Calculated properties

- Y5CuPb3 [P63/mcm]: DFT (PBE) formation energy per atom -0.54 eV atom⁻¹
- PbPt2O6 [P-31m]: r²SCAN+rVV10 formation energy per atom -0.72 eV atom⁻¹
- TcCoAl4 [P6222]: r2SCAN meta-GGA formation energy per atom -0.45 eV atom⁻¹
- ScNi2SiC [Cmcm]: r2SCAN meta-GGA formation energy per atom -0.51 eV atom⁻¹